Q: What does DFT-r2SCAN give for the (10-10) surface of hexagonal Ti5Si3 (pentatitanium trisilicide) (P63/mcm)?
A: The surface energy is 2.4 J/m2.

Task: estimate the DFT-r2SCAN result for orthorhombic ErFe4Ge2 (Pnnm).
Answer: shear modulus 66 GPa and Young's modulus 169 GPa

Q: What does r2SCAN+rVV10 give for Ti5CN4 (R-3m)?
A: The volume is 10 Å³/atom.

Task: estimate the DFT-r2SCAN result for Nb5Ge3C (P63/mcm).
Answer: net magnetic moment 0.0 μB/atom

Q: What does G₀W₀@r2SCAN give for ScSeS (C2/m)?
A: The electrons' onset of fast impact ionisation by G0W0 is 4.66 eV, the computed band gap by G0W0, as the ionisation rates use it is 2.03 eV, the holes' onset of fast impact ionisation by G0W0 is 4.3 eV and the lifetime of electrons 15 eV above the conduction bottom by G0W0 is 0.43 fs.

Task: estimate the DFT-r2SCAN result for full-Heusler Co2CrAl.
Answer: formation energy -0.2 eV/atom

Task: estimate the r2SCANh result for trigonal GaSiO3 (P-31m).
Answer: volume 11 Å³/atom

Q: What does r2SCAN+rVV10 give for orthorhombic K2MnS2 (Ibam)?
A: The shear modulus is 12 GPa and the Young's modulus is 32 GPa.

Task: estimate the r2SCAN+U result for hexagonal Zn2W3O8 (P63mc).
Answer: lattice thermal conductivity along a at 300 K by the Boltzmann equation in r2SCAN+U 14.49 W/(m K), lattice thermal conductivity along b at 300 K by the Boltzmann equation in r2SCAN+U 14.49 W/(m K), lattice thermal conductivity along c at 300 K by the Boltzmann equation in r2SCAN+U 6.93 W/(m K), lattice thermal conductivity in its best direction at 300 K by the Boltzmann equation in r2SCAN+U 14.49 W/(m K), free path beyond which half of the heat is carried at 300 K by the Boltzmann equation in r2SCAN+U 87.4 nm and mean lattice thermal conductivity with one isotope of each element at 300 K by the Boltzmann equation in r2SCAN+U 12.11 W/(m K)

Q: What does DFT-r2SCAN give for hexagonal DyCu2Al (P63/mmc)?
A: The density is 7.70 g/cm³, the energy above competing phases is 15 meV/atom and the states at Fermi level is 0.56 per eV per atom.

Task: estimate the r2SCAN+rVV10 result for tetragonal CaIn (I4/mmm).
Answer: density 4.63 g/cm³, energy above competing phases -48 meV/atom, cohesive energy 3.02 eV/atom and states at Fermi level 0.38 per eV per atom

Q: What does DFT-r2SCAN give for rhombohedral Ba3Lu4O9 (R3)?
A: The formation energy is -3.5 eV/atom.

Q: What does DFT-r2SCAN give for monoclinic Na2MgGeO4 (Pc)?
A: The bulk modulus is 75 GPa.

Task: estimate the DFT-r2SCAN result for bridgmanite (magnesium metasilicate).
Answer: formation energy -2.9 eV/atom
As measured, it has a formation enthalpy of -1445.1 kJ/mol, or -2.9955 eV/atom (perovskite, 298.15 K).

Task: estimate the DFT-r2SCAN result for EuSnI4 (P2/c).
Answer: volume 45 Å³/atom

Q: What does DFT-r2SCAN give for cubic MgTi3N4 (Pm-3m)?
A: The density is 4.90 g/cm³, the energy above competing phases is 7 meV/atom, the cohesive energy is 6.13 eV/atom and the states at Fermi level is 0.24 per eV per atom.

Q: What does AMSET without the carriers' screening of phonons (r2SCAN's bands fitted to HSE06's, with spin-orbit coupling) give for monoclinic Sn4TeS3 (Pm) (temperature: 600, bands: hse06, carriers: electrons, doping: 19)?
A: The Seebeck coefficient with 10¹⁹ electrons per cm³ at 600 K by AMSET is -374 μV/K, the peak power factor with electrons at 600 K by AMSET is 30.8 μW/(cm K²), the peak power factor with electrons at 600 K by AMSET along the best axis is 56.5 μW/(cm K²), the ratio of the best axis's peak power factor with electrons at 600 K by AMSET to the worst axis's at that doping is 2.6 and the peak figure of merit with electrons at 600 K for an assumed lattice is 0.69.

Task: estimate the DFT-r2SCAN result for orthorhombic Ti3Tc (Immm).
Answer: bulk modulus 148 GPa

Task: estimate the DFT-HSE06 result for tetragonal LuPaO4 (P4/mmm).
Answer: computed band gap 4.0 eV

Q: What does DFT-r2SCAN give for tetragonal BaPd2P2 (I4/mmm)?
A: The resistivity at 300 K of a square wire 8 nm wide in r2SCAN, with any correction for spin-orbit coupling is 58.6 μΩ cm, the Drude lifetime of the electrons at 300 K is 2.81 fs, the phonon-limited resistivity at 77 K by Ziman's formula in r2SCAN, with any correction for spin-orbit coupling is 18.54 μΩ cm, the plasma energy in r2SCAN is 4.71 eV, the rise of the phonon-limited resistivity with temperature at 300 K in r2SCAN, with any correction for spin-orbit coupling is 0.340 % per K and the ratio of the highest to the lowest resistivity by direction in r2SCAN, with any correction for spin-orbit coupling is 2.40.

Q: What does DFT-HSE06 give for monoclinic ScGa7N8 (Cm)?
A: The computed band gap with spin-orbit coupling is 3.38 eV.

Q: What does DFT-r2SCAN give for the chalcopyrite lithium aluminum ditelluride (110) surface?
A: The surface energy is 0.4 J/m2.

Task: estimate the r2SCAN+rVV10 result for monoclinic Ba4GaI3 (P2/c).
Answer: largest atomic moment 0.09 μB, magnetisation 0.01 T and size of the spin polarisation at Fermi level 41 %

Task: estimate the r2SCAN with independent particles and HSE06's gap, at 589 nm result for trigonal Ga2Al4O9 (P-3c1).
Answer: birefringence at 589 nm, if that lies below the direct gap 0.018 and refractive index at 589 nm, if that lies below the direct gap 1.79